Calculated properties

compound; symmetry; theory; result
Ti2Mo2CN; Imm2; WC; electronic DOS in a window of about ±0.2 eV centered on the Fermi energy 0.818 states/eV per atom
NiRh2; C2/m, #12; optPBE-vdW; magnetic moment 0.33 Bohr magnetons per atom